formula  space group  system  functional  remark  result  measured
Ta5W4Mo  P4/mmm  +3% uniaxial strain along [110]  PBEsol+DMFT  -  largest persistent d-electron local moment in the paramagnet 0.000 μB; max. instantaneous d moment 1.728 μB; quasiparticle mass enhancement factor m*/mb 1.013  -
MgNb₂B₆  P6/mmm  -  AM05  doubtful: it includes the strain energy of another functional's geometry  formation enthalpy -0.63 eV atom⁻¹  -
Lu2Pd3ZnSi4  P-4m2  -  DFT (LDA)  -  volume 15.9 Å3/atom  -
La₄RuZn₃  Pmm2  -  HSEsol  -  volume 25.7 Å3/atom  -
Mg4NiPtS8  C2/m  +1.6% uniaxial strain along [100]  PET-OMAD-S (machine-learned potential)  -  volume 19.2 Å3/atom  -
MgNa₂SnS₄  P-42m  -  PET-OMAD-S (machine-learned potential)  -  minimum optical phonon frequency ω_min at the Γ point (imaginary modes negative) 75.42 cm⁻¹  -
Fe₂Pt₂Ni₅  C2/m  -  DFT-PBEsol  -  unit-cell parameter a 13.11 Å; b 2.598 Å; lattice parameter c 6.817 Å; volumetric mass density 12.42 g/cm3; average nearest-neighbor distance ⟨dNN⟩ 2.459 Å; cell angle beta (conventional cell) 113.6 degrees  -
LiFeSn₂O₆  R3  120° spin-spiral state  DFT-HSE06  -  maximum atom-resolved spin moment 4.193 μB; total energy with respect to the ferromagnetically initialised state 0.076 meV per Fe atom  -
Cs₂RuCl₅Br  I4mm  uniaxial strain ε = -1.5% along [100]  DFT-PBEsol  -  net magnetic moment μ 0.22 Bohr magnetons per atom  -
SnO  Pmn21  +3.6% shear strain between [001] and [010]  rev-vdW-DF2  -  calculated Eg 1.42 eV  unstrained SnO (P4/nmm): band gap 0.7 eV
V₃Te₂Se₂  C2/m  FM  DFT-HSE06  -  net magnetic moment μ 0.29 Bohr magnetons per atom  -
Sc2Pd4ZnIn  R-3m  +1.5% biaxial strain in the (11-20) plane  vdW-DF-cx  -  N(E) within ~0.2 eV of EF 0.548 states/eV per atom  -
GeH3Cl  Cmc21  -1% biaxial strain in the (001) plane  HSE06+BSE  -  Eb^exc of the direct-exciton ground state 1.496 eV; photon energy of the first optically allowed exciton resonance 4.767 eV; 589 nm refractive index with excitonic contributions included 1.798  -
Zn₂GaPN₄  I-4  -  MACE-MPA-0 (machine-learned potential)  -  minimum optical phonon frequency ω_min at the Γ point (imaginary modes negative) 160.9 cm⁻¹  -
Cu₉Hg₂Ge  P4/mmm  -  DFT-r2SCAN  -  volume 13.3 Å3/atom  -
MgAg₂SiTe₃S  P1  -  DFT-r2SCAN  -  volume 28.5 Å3/atom  -